Computed values

Q: What does HSE06 give for an O vacancy with added 2 F near the interface of monoclinic HfO2(001) on amorphous SiO2 (0.2 Å into the monoclinic HfO2 from interface 1) (remark: one site in one model; includes a wider rearrangement of the stack; this method missed its lab check)?
A: The height of the 0/-2 charge-state transition level above the valence band maximum of monoclinic HfO2 is 5.30 eV.